Formula & Case & Method & Remark & Result \\
\hline
amorphous InGaZnO_x (In/Ga/Zn molar ratio 3/2/1) & O atom (bonded to 1 In, 1 Ga and 1 Zn; 2.89 Å from the defect) at an O vacancy holding one H (charge -1; as H on metal; the missing O was bonded to 1 In, 2 Ga and 1 Zn; nearest metals Ga at 1.8 Å, Ga at 2.2 Å, In at 2.5 Å, Ga at 3.0 Å and Zn at 3.2 Å) & r2SCAN & such values missed their lab check; a learned potential made the glass; it may ionize in a larger cell; metals trap two of the electrons, and in HSE06 such forms are almost never as stable as charge +1; includes a lasting rearrangement of the glass & ¹⁷O quadrupole coupling constant (C_Q) 4.93 MHz; asymmetry ηQ of the quadrupole coupling tensor 0.46 \\
amorphous InGaZnO_x (In/Ga/Zn molar ratio 2/1/3) & O atom (bonded to 1 In and 2 Ga; 2.64 Å from the defect) at an O vacancy with one H 3.7 Å away (charge +1; as H on metal; the missing O was bonded to 3 In and 2 Zn; the metals nearest to the vacant site are Zn at 2.2 Å, In at 2.2 Å, In at 2.3 Å, In at 2.5 Å and Zn at 2.5 Å) & r2SCAN & such values missed their lab check; a learned potential made the glass & ¹⁷O quadrupole coupling constant (C_Q) 5.01 MHz; asymmetry ηQ of the quadrupole coupling tensor 0.39 \\
gallium zinc oxide (amorphous, 2 Ga per 1 Zn) & O atom (bonded to 2 Ga and 1 Zn; 1.99 Å from the defect) at interstitial H (charge +1; as a hydroxyl; nearest metals Ga at 2.3 Å, Ga at 2.6 Å, Ga at 2.7 Å, Ga at 3.1 Å and Ga at 3.3 Å) & LAK on r²SCAN geometries & such values missed their lab check; a learned potential made the glass; includes a lasting rearrangement of the glass & ¹⁷O quadrupole coupling constant (C_Q) 3.88 MHz \\
indium zinc oxide (amorphous, 1 In per 3 Zn) & O atom (bonded to 2 In and 2 Zn at 1.99 to 2.27 Å), defect-free, quenched sample 6 & HSE06 on r²SCAN geometries & such values missed their lab check; a learned potential made the glass & ¹⁷O quadrupole coupling constant (C_Q) 2.57 MHz \\
gallium zinc oxide (amorphous, 5 Ga per 1 Zn) & O atom (bonded to 2 Ga; 2.71 Å from the defect) at an O vacancy (charge 0; the missing O was bonded to 3 Ga; nearest metals Ga at 1.4 Å, Ga at 1.6 Å, Ga at 2.0 Å, Ga at 2.8 Å and Zn at 3.1 Å) & r2SCAN & such values missed their lab check; a learned potential made the glass; the sign means little, as η is near 1 & ¹⁷O quadrupole coupling constant (C_Q) -4.31 MHz; asymmetry ηQ of the quadrupole coupling tensor 0.96 \\
amorphous InGaZnO_x (In/Ga/Zn molar ratio 2/3/1) & O atom (bonded to 1 In, 1 Ga and 2 Zn at 1.87 to 2.11 Å), defect-free, quenched sample 6 & r2SCAN & such values missed their lab check; a learned potential made the glass & ¹⁷O quadrupole coupling constant (C_Q) -2.70 MHz; asymmetry ηQ of the quadrupole coupling tensor 0.32 \\
indium gallium oxide (amorphous, 1 In per 2 Ga) & O atom (bonded to 2 In and 2 Ga at 1.87 to 2.34 Å), defect-free, quenched sample 5 & HSE06 on r²SCAN geometries & such values missed their lab check; a learned potential made the glass & ¹⁷O quadrupole coupling constant (C_Q) -2.79 MHz \\
amorphous InGaZnO_x (In/Ga/Zn molar ratio 1/1/2) & O atom (bonded to 1 In, 1 Ga and 1 Zn at 1.82 to 2.12 Å), defect-free, quenched sample 7 & r2SCAN & such values missed their lab check; a learned potential made the glass & ¹⁷O quadrupole coupling constant (C_Q) 5.38 MHz; asymmetry ηQ of the quadrupole coupling tensor 0.40 \\
indium gallium oxide (amorphous, 3 In per 1 Ga) & O atom (bonded to 4 In; 3.38 Å from the defect) at an O vacancy with one H 2.3 Å away (charge -1; as H on metal; the missing O was bonded to 3 In; the metals nearest to the vacant site are In at 1.3 Å, In at 2.0 Å, In at 2.5 Å, In at 3.7 Å and In at 3.8 Å) & HSE06 on r²SCAN geometries & such values missed their lab check; a learned potential made the glass; the structure isn't a minimum in HSE06; it may ionize in a larger cell; metals trap two of the electrons, and in HSE06 such forms are almost never as stable as charge +1 & ¹⁷O quadrupole coupling constant (C_Q) 1.31 MHz \\
amorphous In-Ga oxide (In:Ga = 1:1) & O atom (bonded to 2 In and 1 Ga at 1.81 to 2.13 Å), defect-free, quenched sample 8 & r2SCAN & such values missed their lab check; a learned potential made the glass & ¹⁷O quadrupole coupling constant (C_Q) 5.73 MHz; asymmetry ηQ of the quadrupole coupling tensor 0.29 \\
indium gallium oxide (amorphous, 2 In per 1 Ga) & O atom (bonded to 4 In at 2.11 to 2.52 Å), defect-free, quenched sample 3 & r2SCAN & such values missed their lab check; a learned potential made the glass & ¹⁷O quadrupole coupling constant (C_Q) -3.62 MHz; asymmetry ηQ of the quadrupole coupling tensor 0.37 \\
amorphous InGaZnO_x (In/Ga/Zn molar ratio 1/2/1) & O atom (bonded to 1 In, 1 Ga and 1 Zn; 3.24 Å from the defect) at an O vacancy (charge +2; the missing O was bonded to 1 In and 2 Ga; nearest metals In at 2.4 Å, Ga at 2.4 Å, Zn at 2.7 Å, Zn at 2.8 Å and Zn at 3.0 Å) & r2SCAN & such values missed their lab check; a learned potential made the glass & ¹⁷O quadrupole coupling constant (C_Q) -3.86 MHz; asymmetry ηQ of the quadrupole coupling tensor 0.89 \\
amorphous-phase Ga2O3 & O atom (bonded to 3 Ga; 3.64 Å from the defect) at an O vacancy holding one H (charge -1; as H on metal; the missing O was bonded to 3 Ga; nearest metals Ga at 1.9 Å, Ga at 2.0 Å, Ga at 2.2 Å, Ga at 3.0 Å and Ga at 3.2 Å) & r2SCAN & such values missed their lab check; a learned potential made the glass; metals trap two of the electrons & ¹⁷O quadrupole coupling constant (C_Q) 5.35 MHz; asymmetry ηQ of the quadrupole coupling tensor 0.72 \\
indium zinc oxide (amorphous, 2 In per 1 Zn) & O atom (bonded to 3 In and 1 Zn at 2.07 to 2.15 Å), defect-free, quenched sample 4 & HSE06 on r²SCAN geometries & such values missed their lab check; a learned potential made the glass; the sign means little, as η is near 1 & ¹⁷O quadrupole coupling constant (C_Q) 0.59 MHz \\
amorphous Ga-Zn oxide (Ga:Zn = 1:1) & O atom (bonded to 1 Ga and 3 Zn at 1.88 to 2.11 Å) (the higher in coupling of 2 such), defect-free, quenched sample 4 & HSE06 on r²SCAN geometries & such values missed their lab check; a learned potential made the glass & ¹⁷O quadrupole coupling constant (C_Q) 2.48 MHz \\
amorphous In-Zn oxide (In:Zn = 1:1) & O atom (bonded to 1 In and 3 Zn; 3.33 Å from the defect) at an O vacancy (charge 0; the missing O was bonded to 1 In and 2 Zn; nearest metals Zn at 1.4 Å, Zn at 1.7 Å, In at 1.9 Å, Zn at 3.4 Å and Zn at 3.5 Å) & r2SCAN & such values missed their lab check; a learned potential made the glass; the sign means little, as η is near 1 & ¹⁷O quadrupole coupling constant (C_Q) 2.69 MHz; asymmetry ηQ of the quadrupole coupling tensor 0.96 \\
indium zinc oxide (amorphous, 1 In per 2 Zn) & O atom (bonded to 1 In and 3 Zn; 2.99 Å from the defect) at interstitial H (charge -1; as H on metal; nearest metals Zn at 1.7 Å, In at 2.0 Å, Zn at 2.7 Å, In at 2.8 Å and Zn at 2.9 Å) & HSE06 on r²SCAN geometries & such values missed their lab check; a learned potential made the glass; usually not the lowest form at this charge; includes a lasting rearrangement of the glass & ¹⁷O quadrupole coupling constant (C_Q) -2.55 MHz \\
amorphous InGaZnO_x (In/Ga/Zn molar ratio 3/1/2) & O atom (bonded to 3 In and 1 Zn; 2.42 Å from the defect) at an O vacancy (charge +2; the missing O was bonded to 2 In and 1 Zn; nearest metals Zn at 2.2 Å, In at 2.6 Å, In at 2.6 Å, Zn at 2.9 Å and In at 3.1 Å) & HSE06 on r²SCAN geometries & such values missed their lab check; a learned potential made the glass & ¹⁷O quadrupole coupling constant (C_Q) -1.41 MHz \\
amorphous-phase In2O3 & O atom (bonded to 4 In; 2.72 Å from the defect) at an O vacancy (charge 0; the missing O was bonded to 4 In; nearest metals In at 1.8 Å, In at 1.9 Å, In at 2.2 Å, In at 2.9 Å and In at 3.5 Å) & r2SCAN & such values missed their lab check; a learned potential made the glass; it may ionize in a larger cell & ¹⁷O quadrupole coupling constant (C_Q) 2.85 MHz; asymmetry ηQ of the quadrupole coupling tensor 0.68 \\
indium gallium oxide (amorphous, 1 In per 5 Ga) & O atom (bonded to 3 Ga; 2.95 Å from the defect) at an O vacancy holding two H (charge 0; as two H on metals; the missing O was bonded to 3 Ga; nearest metals Ga at 1.9 Å, Ga at 2.0 Å, Ga at 2.1 Å, Ga at 3.7 Å and Ga at 3.9 Å) & LAK on r²SCAN geometries & such values missed their lab check; a learned potential made the glass & ¹⁷O quadrupole coupling constant (C_Q) 6.48 MHz \\
amorphous InGaZnO_x (In/Ga/Zn molar ratio 10/1/1) & O atom (bonded to 3 In; 3.05 Å from the defect) at interstitial H (charge +1; as a hydroxyl; nearest metals In at 2.8 Å, In at 2.9 Å, In at 2.9 Å, In at 3.0 Å and In at 3.0 Å) & HSE06 on r²SCAN geometries & such values missed their lab check; a learned potential made the glass; includes a lasting rearrangement of the glass & ¹⁷O quadrupole coupling constant (C_Q) 5.36 MHz \\
amorphous In-Zn oxide (In:Zn = 5:1) & O atom (bonded to 3 In at 2.07 to 2.14 Å), defect-free, quenched sample 5 & HSE06 on r²SCAN geometries & such values missed their lab check; a learned potential made the glass & ¹⁷O quadrupole coupling constant (C_Q) 4.24 MHz \\
InGaZnO4 in a low-density amorphous state at 5.53 g/cm³ & O atom (bonded to 3 In and 1 Zn; 3.81 Å from the defect) at an O vacancy with one H 2.5 Å away (charge -1; as H on metal; the missing O was bonded to 4 In; the metals nearest to the vacant site are In at 1.9 Å, In at 2.0 Å, In at 2.5 Å, In at 2.7 Å and Ga at 3.6 Å) & HSE06 on r²SCAN geometries & such values missed their lab check; a learned potential made the glass; metals trap two of the electrons, and in HSE06 such forms are almost never as stable as charge +1; includes a lasting rearrangement of the glass & ¹⁷O quadrupole coupling constant (C_Q) 1.16 MHz \\
amorphous InGaZnO_x (In/Ga/Zn molar ratio 5/1/3) & O atom (bonded to 2 In and 2 Zn; 2.55 Å from the defect) (the higher in coupling of 2 such) at an O vacancy with one H 3.0 Å away (charge -1; as H on metal; the missing O was bonded to 1 Ga and 2 Zn; the metals nearest to the vacant site are Ga at 1.6 Å, Zn at 1.7 Å, Zn at 2.0 Å, Zn at 3.0 Å and Zn at 3.2 Å) & HSE06 on r²SCAN geometries & such values missed their lab check; a learned potential made the glass; it may ionize in a larger cell; metals trap two of the electrons, and in HSE06 such forms are almost never as stable as charge +1 & ¹⁷O quadrupole coupling constant (C_Q) 2.69 MHz \\
amorphous InGaZnO_x (In/Ga/Zn molar ratio 3/1/1) & O atom (bonded to 3 In and 1 Zn; 3.73 Å from the defect) at an O vacancy holding one H (charge -1; as H on metal; the missing O was bonded to 2 In and 2 Zn; nearest metals Zn at 1.8 Å, Zn at 1.9 Å, In at 2.1 Å, In at 2.6 Å and Zn at 3.7 Å) & LAK on r²SCAN geometries & such values missed their lab check; a learned potential made the glass; it may ionize in a larger cell; metals trap two of the electrons, and in HSE06 such forms are almost never as stable as charge +1 & ¹⁷O quadrupole coupling constant (C_Q) -1.23 MHz \\
gallium zinc oxide (amorphous, 1 Ga per 2 Zn) & O atom (bonded to 4 Zn; to 1 Ga and 3 Zn without the defect; 2.96 Å from the defect) at interstitial H (charge -1; as H on metal; nearest metals Ga at 1.5 Å, Ga at 2.6 Å, Zn at 2.9 Å, Zn at 3.0 Å and Ga at 3.1 Å) & r2SCAN & such values missed their lab check; a learned potential made the glass; usually not the lowest form at this charge; includes a lasting rearrangement of the glass & ¹⁷O quadrupole coupling constant (C_Q) 6.40 MHz; asymmetry ηQ of the quadrupole coupling tensor 0.39 \\
amorphous In-Ga-Zn oxide (In:Ga:Zn = 1:4:1) & O atom (bonded to 2 Ga and 1 Zn; 3.16 Å from the defect) at interstitial H (charge -1; as H on metal; nearest metals Zn at 1.6 Å, Ga at 1.8 Å, Ga at 2.4 Å, Ga at 2.8 Å and Ga at 2.9 Å) & LAK on r²SCAN geometries & such values missed their lab check; a learned potential made the glass; usually not the lowest form at this charge; includes a lasting rearrangement of the glass & ¹⁷O quadrupole coupling constant (C_Q) 4.56 MHz \\
gallium zinc oxide (amorphous, 1 Ga per 5 Zn) & O atom (bonded to 1 Ga and 2 Zn; 3.77 Å from the defect) at interstitial H (charge -1; as a hydroxyl; nearest metals Zn at 2.2 Å, Zn at 2.4 Å, Zn at 2.4 Å, Zn at 2.4 Å and Zn at 2.8 Å) & LAK on r²SCAN geometries & such values missed their lab check; a learned potential made the glass; it may ionize in a larger cell; metals trap two of the electrons, and in HSE06 such forms are almost never as stable as charge +1; includes a lasting rearrangement of the glass & ¹⁷O quadrupole coupling constant (C_Q) 5.16 MHz \\
amorphous InGaZnO_x (In/Ga/Zn molar ratio 5/1/6) & O atom (bonded to 4 In at 2.11 to 2.39 Å), defect-free, quenched sample 6 & r2SCAN & such values missed their lab check; a learned potential made the glass & ¹⁷O quadrupole coupling constant (C_Q) -3.40 MHz; asymmetry ηQ of the quadrupole coupling tensor 0.45 \\
amorphous InGaZnO_x (In/Ga/Zn molar ratio 1/3/6) & O atom (bonded to 1 Ga and 3 Zn; 2.64 Å from the defect) at an O vacancy holding two H (charge +2; as one H on metal and a hydroxyl; the missing O was bonded to 1 Ga and 3 Zn; nearest metals Ga at 1.6 Å, Zn at 2.1 Å, Zn at 2.1 Å, Zn at 2.6 Å and In at 3.4 Å) & r2SCAN & such values missed their lab check; a learned potential made the glass; the sign means little, as η is near 1 & ¹⁷O quadrupole coupling constant (C_Q) 2.77 MHz; asymmetry ηQ of the quadrupole coupling tensor 0.91 \\
amorphous InGaZnO_x (In/Ga/Zn molar ratio 1/3/2) & O atom (bonded to 2 In, 1 Ga and 1 Zn; 3.69 Å from the defect) at an O vacancy (charge +2; the missing O was bonded to 1 In, 2 Ga and 1 Zn; nearest metals In at 2.1 Å, Zn at 2.3 Å, Ga at 2.4 Å, Ga at 2.4 Å and In at 2.8 Å) & LAK on r²SCAN geometries & such values missed their lab check; a learned potential made the glass & ¹⁷O quadrupole coupling constant (C_Q) 2.87 MHz \\